Simulation summary

According to r²SCAN, Au3InGe [P21/m] has a zz component of the In electric-field-gradient tensor in its principal axis system of -7.87 ×10²¹ V/m², a quadrupole asymmetry parameter for indium of 0.61, a size of the In NMR quadrupolar coupling CQ of 147 MHz, a highest In NQR frequency of 23.7 MHz, a zz component of the Ge electric-field-gradient tensor in its principal axis system of 12.7 ×10²¹ V/m² and a quadrupole asymmetry parameter for germanium of 0.73.
According to r²SCAN, SrRhSn [C2/m] has a zz component of the Sr electric-field-gradient tensor in its principal axis system of -5.04 ×10²¹ V/m², a quadrupole asymmetry parameter for strontium of 0.53, a size of the Sr NMR quadrupolar coupling CQ of 37.2 MHz, a highest Sr NQR frequency of 6.06 MHz, a zz component of the Rh electric-field-gradient tensor in its principal axis system of 8.64 ×10²¹ V/m² and a quadrupole asymmetry parameter for rhodium of 0.13.
At the r²SCAN level, Ba2MgPt2In3 [Cm] shows a zz component of the Mg electric-field-gradient tensor in its principal axis system of 2.40 ×10²¹ V/m², a quadrupole asymmetry parameter for magnesium of 0.10, a size of the Mg NMR quadrupolar coupling CQ of 11.5 MHz and a highest Mg NQR frequency of 3.45 MHz.
According to r²SCAN, Cr2Al3 [P4132] has a zz component of the Cr electric-field-gradient tensor in its principal axis system of 2.30 ×10²¹ V/m², a quadrupole asymmetry parameter for chromium of 0.00, a size of the Cr NMR quadrupolar coupling CQ of 8.34 MHz, a highest Cr NQR frequency of 4.17 MHz, a zz component of the Al electric-field-gradient tensor in its principal axis system of 2.30 ×10²¹ V/m² and a quadrupole asymmetry parameter for aluminum of 0.36.
According to r²SCAN, Sr3CaSi8 [R32] has a zz component of the Sr electric-field-gradient tensor in its principal axis system of 3.92 ×10²¹ V/m², a quadrupole asymmetry parameter for strontium of 0.05, a size of the Sr NMR quadrupolar coupling CQ of 28.9 MHz, a highest Sr NQR frequency of 4.82 MHz, a zz component of the Ca electric-field-gradient tensor in its principal axis system of 1.70 ×10²¹ V/m² and a quadrupole asymmetry parameter for calcium of 0.00.
At the r²SCAN level, NaLi2PdCl6 [P1] shows a zz component of the Na electric-field-gradient tensor in its principal axis system of -0.50 ×10²¹ V/m², a quadrupole asymmetry parameter for sodium of 0.40, a size of the Na NMR quadrupolar coupling CQ of 1.27 MHz and a highest Na NQR frequency of 0.650 MHz.
At the r²SCAN level, Ca3SeS2 [P-3m1] shows a zz component of the Se electric-field-gradient tensor in its principal axis system of 2.04 ×10²¹ V/m², a quadrupole asymmetry parameter for selenium of 0.00, a zz component of the S electric-field-gradient tensor in its principal axis system of -0.43 ×10²¹ V/m², a quadrupole asymmetry parameter for sulfur of 0.00, a size of the S NMR quadrupolar coupling CQ of 0.719 MHz and a highest S NQR frequency of 0.360 MHz.
At the r²SCAN level, MgAgZn2 [I-4m2] shows a zz component of the Mg electric-field-gradient tensor in its principal axis system of 0.42 ×10²¹ V/m², a quadrupole asymmetry parameter for magnesium of 0.00, a size of the Mg NMR quadrupolar coupling CQ of 2.04 MHz, a highest Mg NQR frequency of 0.613 MHz, a zz component of the Ag electric-field-gradient tensor in its principal axis system of 0.64 ×10²¹ V/m² and a quadrupole asymmetry parameter for silver of 0.00.
According to r²SCAN, Sc2MnCo3 [P63/mmc] has a zz component of the Sc electric-field-gradient tensor in its principal axis system of 0.49 ×10²¹ V/m², a quadrupole asymmetry parameter for scandium of 0.00, a size of the Sc NMR quadrupolar coupling CQ of 2.63 MHz, a highest Sc NQR frequency of 0.563 MHz, a zz component of the Mn electric-field-gradient tensor in its principal axis system of -5.60 ×10²¹ V/m² and a quadrupole asymmetry parameter for manganese of 0.00.
At the r2SCAN+rVV10 level, BaIn4Te7 [Pmn21] shows a zz component of the Ba electric-field-gradient tensor in its principal axis system of -4.10 ×10²¹ V/m², a quadrupole asymmetry parameter for barium of 0.00, a size of the Ba NMR quadrupolar coupling CQ of 23.4 MHz and a highest Ba NQR frequency of 11.7 MHz.
At the r2SCAN+rVV10 level, Ba3TaP4 [Pnma] shows a zz component of the Ta electric-field-gradient tensor in its principal axis system of 13.2 ×10²¹ V/m², a quadrupole asymmetry parameter for tantalum of 0.61, a size of the Ta NMR quadrupolar coupling CQ of 1008 MHz and a highest Ta NQR frequency of 208 MHz.
According to r²SCAN, Y2Ru2Sn [C2/c] has a zz component of the Y electric-field-gradient tensor in its principal axis system of 6.73 ×10²¹ V/m², a quadrupole asymmetry parameter for yttrium of 0.81, a zz component of the Ru electric-field-gradient tensor in its principal axis system of 1.16 ×10²¹ V/m², a quadrupole asymmetry parameter for ruthenium of 0.95, a size of the Ru NMR quadrupolar coupling CQ of 12.9 MHz and a highest Ru NQR frequency of 3.43 MHz.
According to r2SCAN+rVV10, C9H9ClO [Fdd2] has a zz component of the O electric-field-gradient tensor in its principal axis system of -17.8 ×10²¹ V/m², a quadrupole asymmetry parameter for oxygen of 0.25, a size of the O NMR quadrupolar coupling CQ of 11.0 MHz, a highest O NQR frequency of 3.27 MHz, a zz component of the Cl electric-field-gradient tensor in its principal axis system of 34.4 ×10²¹ V/m² and a quadrupole asymmetry parameter for chlorine of 0.13.
At the r²SCAN level, Tl2Zr(AsO4)2 [P-3] shows a zz component of the As electric-field-gradient tensor in its principal axis system of -5.08 ×10²¹ V/m², a quadrupole asymmetry parameter for arsenic of 0.00, a size of the As NMR quadrupolar coupling CQ of 38.2 MHz and a highest As NQR frequency of 19.1 MHz.
According to r²SCAN, Ti4SiAsN2 [P-6m2] has a zz component of the Si electric-field-gradient tensor in its principal axis system of -7.73 ×10²¹ V/m², a quadrupole asymmetry parameter for silicon of 0.00, a zz component of the As electric-field-gradient tensor in its principal axis system of -9.07 ×10²¹ V/m², a quadrupole asymmetry parameter for arsenic of 0.00, a size of the As NMR quadrupolar coupling CQ of 68.2 MHz and a highest As NQR frequency of 34.1 MHz.
According to r²SCAN, LaCoAl5 [P4/mmm] has a zz component of the La electric-field-gradient tensor in its principal axis system of 2.25 ×10²¹ V/m², a quadrupole asymmetry parameter for lanthanum of 0.00, a size of the La NMR quadrupolar coupling CQ of 11.2 MHz, a highest La NQR frequency of 2.40 MHz, a zz component of the Co electric-field-gradient tensor in its principal axis system of -1.46 ×10²¹ V/m² and a quadrupole asymmetry parameter for cobalt of 0.00.
At the r²SCAN level, Lu2O2Se [P-3m1] shows a zz component of the Lu electric-field-gradient tensor in its principal axis system of 0.121 ×10²¹ V/m², a quadrupole asymmetry parameter for lutetium of 0.00, a size of the Lu NMR quadrupolar coupling CQ of 10.2 MHz, a highest Lu NQR frequency of 2.19 MHz, a zz component of the O electric-field-gradient tensor in its principal axis system of -2.01 ×10²¹ V/m² and a quadrupole asymmetry parameter for oxygen of 0.00.
According to r2SCAN+rVV10, K2CdBr3Cl [Immm] has a zz component of the K electric-field-gradient tensor in its principal axis system of -0.68 ×10²¹ V/m², a quadrupole asymmetry parameter for potassium of 0.36, a size of the K NMR quadrupolar coupling CQ of 0.997 MHz, a highest K NQR frequency of 0.509 MHz, a zz component of the Cd electric-field-gradient tensor in its principal axis system of -2.91 ×10²¹ V/m² and a quadrupole asymmetry parameter for cadmium of 0.57.
According to r²SCAN, Ca4Al [Ibam] has a zz component of the Al electric-field-gradient tensor in its principal axis system of 1.88 ×10²¹ V/m², a quadrupole asymmetry parameter for aluminum of 0.79, a size of the Al NMR quadrupolar coupling CQ of 6.67 MHz and a highest Al NQR frequency of 1.83 MHz.
At the r²SCAN level, Ba3Bi2O6 [I4/mmm] shows a zz component of the Bi electric-field-gradient tensor in its principal axis system of -49.8 ×10²¹ V/m², a quadrupole asymmetry parameter for bismuth of 0.00, a size of the Bi NMR quadrupolar coupling CQ of 508 MHz and a highest Bi NQR frequency of 84.7 MHz.
At the r²SCAN level, yttrium fluoride [P-3c1] shows a zz component of the Y electric-field-gradient tensor in its principal axis system of -3.41 ×10²¹ V/m² and a quadrupole asymmetry parameter for yttrium of 0.88.
According to r2SCAN+rVV10, K2Y2ZrSe6 [C2/m] has a zz component of the Zr electric-field-gradient tensor in its principal axis system of 0.75 ×10²¹ V/m², a quadrupole asymmetry parameter for zirconium of 0.98, a size of the Zr NMR quadrupolar coupling CQ of 3.19 MHz and a highest Zr NQR frequency of 0.848 MHz.
According to r2SCAN+rVV10, RbAuH [Cmmm] has a zz component of the Rb electric-field-gradient tensor in its principal axis system of 2.73 ×10²¹ V/m², a quadrupole asymmetry parameter for rubidium of 0.47, a size of the Rb NMR quadrupolar coupling CQ of 8.83 MHz, a highest Rb NQR frequency of 4.57 MHz, a zz component of the H electric-field-gradient tensor in its principal axis system of 0.92 ×10²¹ V/m² and a quadrupole asymmetry parameter for hydrogen of 0.02.
At the r2SCAN+U level, CaTi4O8 [P-1] shows a zz component of the Ca electric-field-gradient tensor in its principal axis system of -4.46 ×10²¹ V/m², a quadrupole asymmetry parameter for calcium of 0.08, a size of the Ca NMR quadrupolar coupling CQ of 4.40 MHz and a highest Ca NQR frequency of 0.943 MHz.